Calculated properties

* AsGa in F-43m, Cu_i at the As-terminated core of the Lomer dislocation, Burgers vector 1/2⟨110⟩, line along ⟨110⟩, glide plane (001), core structure: 5/7 ring, one defect per 16.0 Å of line: HSE06 on r2SCAN geometries (remark: the same calculation in r2SCAN missed its lab check in Si; includes the potential of a charged line, which depends on the cell; the crystal between the cell's cores is strongly sheared) defect–dislocation interaction energy, attraction counted as positive, Fermi energy 0.28 eV above the valence band edge 0.10 eV, defect–dislocation interaction energy, attraction counted as positive, Fermi energy 0.69 eV above the valence band edge 0.34 eV
* Cu in Fm-3m, He on an interstitial site at the 90° (edge) 1/2⟨110⟩ dislocation, Burgers vector 1/2⟨110⟩, line along ⟨112⟩, glide plane (111), one defect per 8.7 Å of line: RPBE on PBEsol geometries (remark: the same calculation in r2SCAN missed its lab check) dislocation binding energy E_b (E_b > 0 means attraction) 0.91 eV
* Ru in P6_3/mmc, nitrogen interstitial at an ⟨a⟩ edge dislocation with (0001) glide plane, Burgers vector 1/3⟨11-20⟩, line along ⟨1-100⟩, glide plane (0001), one defect per 9.3 Å of line: DFT-PBEsol (remark: the same calculation in r2SCAN missed its lab check in other metals) dislocation binding energy E_b (E_b > 0 means attraction) 1.93 eV
* Mo in Im-3m, Sb_Mo at the 1/2⟨111⟩ screw dislocation, Burgers vector 1/2⟨111⟩, line along ⟨111⟩, one defect per 8.1 Å of line: DFT-PBEsol (remark: the same calculation in r2SCAN missed its lab check in other metals) dislocation binding energy E_b (E_b > 0 means attraction) 0.67 eV
* Si in Fd-3m, interstitial Fe at the perfect screw dislocation, Burgers vector 1/2⟨110⟩, line along ⟨110⟩, core structure: glide set, reconstructed with a double period, one defect per 15.4 Å of line: HSE06 on r2SCAN geometries (remark: the same calculation in r2SCAN missed its lab check) defect–dislocation interaction energy, attraction counted as positive, Fermi energy 0.22 eV above the valence band edge 0.11 eV, defect–dislocation interaction energy, attraction counted as positive, Fermi energy 0.95 eV above the valence band edge 0.44 eV
* GaN in P6_3mc, substitutional Si on the Ga site at a perfect basal ⟨a⟩ screw dislocation, Burgers vector 1/3⟨11-20⟩, line along ⟨11-20⟩, core structure: shuffle set, in the middle of a six-membered ring, one defect per 12.7 Å of line: dielectric-dependent r2SCAN hybrid on r2SCAN geometries (remark: the same calculation in r2SCAN missed its lab check in Si) defect–dislocation binding energy for q = +1, positive for attraction 0.12 eV
* Ge in Fd-3m, substitutional Si on the Ge site at the 90° Shockley partial dislocation, Burgers vector 1/6⟨112⟩, line along ⟨110⟩, glide plane (111), core structure: glide set, with the double-period reconstruction, one defect per 16.1 Å of line: HSE06 on r2SCAN geometries (remark: the same calculation in r2SCAN missed its lab check in Si; an electronic state is unsure) defect–dislocation binding energy for q = 0, positive for attraction 0.08 eV
* W in Im-3m, F interstitial at the 1/2⟨111⟩ screw dislocation, Burgers vector 1/2⟨111⟩, line along ⟨111⟩, one defect per 8.2 Å of line: RPBE on PBEsol geometries (remark: the same calculation in r2SCAN missed its lab check) dislocation binding energy E_b (E_b > 0 means attraction) 1.44 eV
* CSi in P6_3mc, substitutional O on the C site at the Si core of the basal 30° Shockley partial dislocation, 4H polytype, Burgers vector 1/3⟨1-100⟩, line along ⟨11-20⟩, glide plane (0001), core structure: glide set, with its core atoms paired along the line, one defect per 12.3 Å of line: dielectric-dependent r2SCAN hybrid on r2SCAN geometries (remark: the same calculation in r2SCAN missed its lab check in Si) defect–dislocation binding energy at midgap E_F, q = +1 at the core and q = +2 in the bulk, positive for attraction 0.64 eV
* Ir in Fm-3m, Nb solute substituting for Ir at the 60° dislocation with Burgers vector 1/2⟨110⟩, Burgers vector 1/2⟨110⟩, line along ⟨110⟩, glide plane (111), one defect per 8.1 Å of line: RPBE on PBEsol geometries (remark: the same calculation in r2SCAN missed its lab check in other metals) dislocation binding energy E_b (E_b > 0 means attraction) 0.53 eV
* Ta in Im-3m, Mg_Ta at the 1/2⟨111⟩ screw dislocation, Burgers vector 1/2⟨111⟩, line along ⟨111⟩, one defect per 8.5 Å of line: r2SCAN on PBEsol geometries (remark: this method missed its lab check) dislocation binding energy E_b (E_b > 0 means attraction) 0.14 eV
* AlN in P6_3mc, Al-site Ga at an a-type TED, Burgers vector 1/3⟨11-20⟩, line along [0001], glide plane (1-100), core structure: 4 ring, one defect per 10.0 Å of line: DFT (r2SCAN) (remark: this method missed its lab check in Si; the clean core has a lower form, which was corrected for; the core shifts or is rebuilt, so it depends on the defects' spacing) defect–dislocation interaction energy, attraction counted as positive, Fermi energy 0.56 eV above the valence band edge 0.41 eV, defect–dislocation interaction energy, attraction counted as positive, Fermi energy 3.09 eV above the valence band edge 0.65 eV
* Nb in Im-3m, tantalum replacing niobium at the pure edge (1/2)⟨111⟩ dislocation, Burgers vector 1/2⟨111⟩, line along ⟨112⟩, glide plane (110), one defect per 8.0 Å of line: r2SCAN on PBEsol geometries (remark: this method missed its lab check in other metals; only the best place tried, as it's hardly bound or is repelled) dislocation binding energy E_b (E_b > 0 means attraction) -0.02 eV
* Rh in Fm-3m, Rh on an interstitial site at the 90° (edge) 1/2⟨110⟩ dislocation, Burgers vector 1/2⟨110⟩, line along ⟨112⟩, glide plane (111), one defect per 9.3 Å of line: r2SCAN on PBEsol geometries (remark: this method missed its lab check in other metals; may not be converged with the cell's size) dislocation binding energy E_b (E_b > 0 means attraction) 4.15 eV